Simulation summary

| Crystal | System | Functional | Remark | Surface reaction barrier from the adsorbed reactant, E_act [eV] | Transition state energy with respect to the isolated reactants [eV] | Reverse reaction barrier measured from an intermediate [eV] | Energetic span δE, max(E_j − E_i) with state j after state i, desorption included [eV] |
|---|---|---|---|---|---|---|---|
| α-cristobalite SiO2(101) with 4.9 single silanols per nm² | reaction O-Co(C5H5)* + iPrOH → O-Co(OiPr)* + CpH (co-reactant's ligand exchange; following O-H* + CoCp2 → O-Co(C5H5)* + CpH; the grafted Co is bonded to one O and one OH of the surface), 1.63 nm² cell | r2SCAN+rVV10 | this method missed its lab check on barriers; a second program differs on some of this step's energies; the reference surface isn't in its lowest form; the reference surface relaxed to a lower form | 1.06 | 0.04 | 0.71 | 1.47 |